Simulation summary

formula & symmetry & theory & result \\
\hline
C10H24Cl3CuN & P-1 & r2SCAN+rVV10 & E$_{form}$ -0.28 eV/atom \\
CrTiMoO$_{6}$ & No. 102 & r2SCAN+U & average Cr Bader charge 1.94 e; average Ti Bader charge 2.42 e; average Mo Bader charge 2.69 e; average O Bader charge -1.17 e \\
Ba3Br5Cl & C2/c & HSE06 & calculated band gap 5.84 eV \\
La2MgAlSe5 & Cmc21 & r2SCAN+rVV10 & Drude plasma energy ħΩ_p 1.84 eV; square root of the mean-square Fermi velocity 3.93 ×10⁵ m/s; ρ$_{0λ}$ product 64.1 ×10⁻¹⁶ Ω m²; min. plasma freq. 0.39 eV; highest plasma frequency ω$_{p}$ in any direction 3.07 eV; figure of merit ρλ along the optimal transport axis 24.4 ×10⁻¹⁶ Ω m² \\
Zr2CoAl3 & P63/mmc & r²SCAN & stiffness coefficient c$_{11}$ 252 GPa; stiffness coefficient c$_{12}$ 64.2 GPa; stiffness coefficient c$_{13}$ 67.4 GPa; stiffness coefficient c$_{33}$ 247 GPa; stiffness coefficient c$_{44}$ 94.9 GPa \\
TaNb$_{3}$ & No. 225 & r²SCAN & average volume per atom 18.0 Å³/atom \\
Ba$_{2}$SnOF$_{6}$ & No. 9 & HSE06 & calculated E$_{g}$ (direct) 6.25 eV; calculated band-gap energy (incl. SOC) 6.13 eV; calculated E$_{g}$^dir (with SOC) 6.25 eV \\
Ba$_{2}$Cu$_{3}$GaSn$_{4}$ & No. 115 & r²SCAN & mean interband ε″ (800–2500 nm) 24 \\
BaLa2FeN4 & Cmcm & r²SCAN & 3d orbital population per Fe atom (occupied states) 6.1; band center ε_3d − E$_{F}$ of occupied Fe states -3.87 eV; 2p orbital population per N atom (occupied states) 4.1; band center ε_2p − E$_{F}$ of occupied N states -2.41 eV \\
La$_{5}$Rh$_{2}$Bi & No. 140 & r²SCAN & partial DOS of La 5d states at E$_{F}$ per eV and La atom 0.81; partial DOS of La 4f states at E$_{F}$ per eV and La atom 0.079; partial DOS of Rh 4d states at E$_{F}$ per eV and Rh atom 0.22; partial DOS of Bi 6s states at E$_{F}$ per eV and Bi atom 0.028; partial DOS of Bi 6p states at E$_{F}$ per eV and Bi atom 0.14 \\
Y$_{4}$SiAsSe$_{2}$ & No. 10 & r²SCAN & stiffness coefficient c$_{44}$ 63.9 GPa; stiffness coefficient c$_{55}$ 63.1 GPa; stiffness coefficient c$_{66}$ 52.4 GPa; stiffness coefficient c$_{15}$ -16.3 GPa; stiffness coefficient c$_{25}$ 17.0 GPa; stiffness coefficient c$_{35}$ 0.3 GPa \\
Tl3UCl7 & P1 & r2SCAN+U & 6s orbital population per Tl atom (occupied states) 1.9; Tl 6s-band center vs. VBM (occupied states) -3.39 eV; 6p orbital population per Tl atom (occupied states) 0.7; 6d orbital population per U atom (occupied states) 2.1; 5f orbital population per U atom (occupied states) 2.7; U 5f-band center vs. VBM (occupied states) -0.78 eV \\
La$_{5}$CoSb$_{2}$ & No. 55 & r2SCAN+rVV10 & DOS at the Fermi level (SOC included) 0.73 per eV per atom \\
Ti$_{2}$FeIr & No. 225 & r²SCAN & shear modulus μ 85.1 GPa; E 222 GPa; Poisson's ratio 0.31; density 10 g/cm³; bulk modulus 192 GPa; universal anisotropy index A^U 0.00 \\
Pt$_{2}$As$_{2}$O$_{7}$ & No. 227 & r²SCAN & As-site V$_{zz}$ -1.10 ×10²¹ V/m²; asymmetry parameter of the electric field gradient at As 0.00; unsigned quadrupole coupling constant (QCC) of As 8.30 MHz; frequency of the uppermost As NQR line 4.15 MHz \\
C$_{18}$H$_{24}$N$_{2}$O$_{4}$ & No. 2 & r2SCAN+rVV10 & energy spacing of the two uppermost valence bands 0.01 eV \\